Calculated properties

F_O in the TiN(001)–m-ZrO2(010)–TiN(001) capacitor stack, interface #1, 2.0 Å from the electrode's outermost atomic layer, first shell of 1 Ti and 2 Zr, 9.2×10¹³/cm² by LAK (remark: one site in one model; the oxide holds a little charge at the Fermi level; only its sign was checked against measurements) → ΔΦ_B,n (> 0 when the effective work function increases) -0.09 eV
amorphous phase of InGaZnO4 (270 K/ps quench), O atom (bonded to 2 In and 1 Zn; 3.50 Å from the defect) at an O vacancy (charge +2; the missing O was bonded to 1 In, 2 Ga and 1 Zn; nearest metals Ga at 2.1 Å, In at 2.2 Å, Ga at 2.3 Å, Zn at 2.4 Å and Ga at 3.6 Å) by r2SCAN (remark: not checked against measurements; a learned potential made the glass; without the cell's charged background, about 0.2 eV higher per unit of positive charge; with the core hole its sign may differ) → initial-state ΔBE(O 1s) vs. the O mean in the defect-free film -0.35 eV, O 1s binding energy shift without final-state effects, relative to the same atom in the absence of the defect 0.12 eV
gas-phase reaction AlCl2(O2CH) → AlCl2 + O2CH by a collision-limit estimate on ωB97M-V//PBE0-D3(BJ) (remark: not checked against measurements) → upper-limit estimate of log10(k_∞ / s⁻¹) at T = 200 °C -44.0, upper-limit estimate of log10(k_∞ / s⁻¹) at T = 300 °C -32.9, upper-limit estimate of log10(k_∞ / s⁻¹) at T = 400 °C -25.1
amorphous SiBCN with 8% H (modelled as Si28B24N54C8H10), reaction Si-C + H2 → Si-H + H-C of one molecule with one Si-C bond, at one 1.96 Å bond picked as typical, with the attacked Si bonded to 3 N and 1 C, and the leaving C to 1 B and 3 Si at angles of 80°, 108° and 134° to the bond by r2SCAN+rVV10 (remark: the glass is a bond-switching model; other bonds change too; this glass's gap and easiest reactions may be those of defects) → zero-point correction to E_TS, with the free gas and the empty glass as reference 0.20 eV, ZPVE contribution to the reaction energy ΔE_r (w.r.t. the gas-phase reactant and guest-free glass) 0.32 eV
methylated a-SiO2 representing SiOCH, with surface densities of 2.8 nm⁻² for Si-CH3 and 1.4 nm⁻² for OH, reaction O-H* + AlEt3 → O-AlEt2* + C2H6 (AlEt3 = triethylaluminium), in-plane cell area 1.45 nm² by r2SCAN+rVV10 (remark: this method missed its lab check on barriers; one patch of a glass that a learned potential made; the slab may have a lower form) → transition-state energy relative to the adsorbed state 0.31 eV, energy of the transition state with respect to the separated reactants -0.79 eV
CHC* dissociation into CH* and C* on the Hf/N-terminated HfN(100) surface by optB88-vdW//rev-vdW-DF2 (remark: the same calculation in rev-vdW-DF2 missed its lab check; the program warned about an electronic state) → activation energy from the adsorbed reactant 2.76 eV
TS of the protolysis MoCl5(g) + (CH3)2NNH2(g) → Mo(CH3N(CH3)NH)Cl4(g) + HCl(g), doublet reaction channel by ωB97X-D3(BJ) → r(H–Cl) for the bond being formed 1.51 angstrom, Mayer bond order of the forming H-Cl bond 0.58
nitrogen–yttrium neutral-atom pair in isolation, different orbitals for different spins, lowest state found by scalar-relativistic r2SCAN → expectation value of S² at a separation of 1 Å 0.06, expectation value of S² at a separation of 1.1 Å 0.00, expectation value of S² at a separation of 1.2 Å 0.00, expectation value of S² at a separation of 1.3 Å 0.00, expectation value of S² at a separation of 1.4 Å 0.00, expectation value of S² at a separation of 1.5 Å 0.00
ruthenium in place of an tungsten atom in amorphous W50Si20N30, avg. over sites by PBEsol on r2SCAN geometries (remark: not checked against measurements; a learned potential made the glass; sites were chosen for an easy hop of the host's atom) → dopant–vacancy pair binding energy, adjacent W vacancy, positive if attractive 0.15 eV, ΔE‡ for the hop into a neighboring W vacancy 1.28 eV, activation energy offset from tungsten self-diffusion by vacancy hopping (migration energy difference minus vacancy binding energy) -0.36 eV
hydrogen-terminated silicon (100)-(2×1) with one hydrogen atom at each end of every dimer, band of the antisymmetric C-H stretch of CH3 bonded to C (6 modes per cell) at the reacting site after the step Si-H* + Hf(NEtMe)4 → Si-Hf(NEtMe)3* + HNEtMe, 1.2 nm² per periodic cell by r2SCAN+rVV10 (remark: the product may have lower forms) → harmonic frequency ω of the band's lowest-frequency mode 3081 cm-1, max. harmonic freq. in the band 3094 cm-1
In-Ga-Zn oxide (amorphous, 1:2:1 metal atomic ratio), H atom (neighbours Ga at 1.66 Å (which has 4 O), Ga at 1.75 Å (4 O); nearest O at 2.35 and 2.40 Å) at an O vacancy holding one H (charge -1; as H on metal; the missing O was bonded to 1 In, 2 Ga and 1 Zn; nearest metals Ga at 1.8 Å, In at 2.0 Å, In at 2.2 Å, Zn at 2.5 Å and In at 3.2 Å) by LAK on r2SCAN geometries (remark: such values missed their lab check, which had only other elements; a learned potential made the glass; the structure isn't a minimum in HSE06; metals trap two of the electrons, and in HSE06 such forms are almost never as stable as charge +1) → ²H quadrupolar coupling constant (C_Q) 0.092 MHz, quadrupolar asymmetry parameter η_Q 0.12
surface step CNH2* ⟶ NH2* + C* on the silicon-terminated (112) facet of tetragonal WSi2 by optB88-vdW//rev-vdW-DF2 (remark: not checked against measurements; the surface itself rearranges) → Δ_rE for separately adsorbed species -0.58 eV
Ta(CH3)2Cl2 adsorbed on N-terminated ε-TaN(10-11) by rev-vdW-DF2 (remark: some starts fell apart, so it may be short-lived) → net Bader charge of the adsorbate -0.28 e, Δφ on adsorption at 1.12 nm² per adsorbate 0.18 eV, highest unscaled harmonic adsorbate frequency ω_max 3034 cm-1
amorphous In-Ga oxide (In:Ga = 1:2), Ga atom (bonded to 5 O at 1.82 to 2.03 Å), defect-free, quenched sample 1 by r2SCAN with semicore states (remark: such values missed their lab check; a learned potential made the glass) → ⁷¹Ga quadrupole coupling C_Q (eQV_zz/h) -38.5 MHz
an O vacancy near the interface of SiO2 on the polar faces of 4H-SiC, 1.7 Å into the amorphous SiO2 from interface 2, the C face, (000-1), of 4H-SiC against SiO2, at a site bonded to 2 Si by r2SCAN (remark: one site in one model; shallow levels aren't counted) → favored charge state with the Fermi energy at the 4H-SiC VBM 2 e, most stable charge state when E_F lies at the CBM of 4H-SiC -1 e
slab model of the monoclinic HfO2 (001) surface (P21/c, free-standing, 4 cation layers), 2 H2O adsorbed on each surface per 26 Å² cell by HSE06 on r2SCAN+rVV10 geometries (remark: not checked against measurements) → energy with respect to the bulk monoclinic (P21/c) phase and isolated H2O at 0 K 13.2 meV per cation